Simulation summary

C diffusion along the Σ5 (310)[001] symmetric tilt grain boundary in fcc Cu by PBEsol (remark: the same calculation in r2SCAN missed its lab check) => energy of C in the substitutional position above its ground-state configuration there 0.86 eV, relative energy of interstitial C, referenced to the most stable C state there 0.00 eV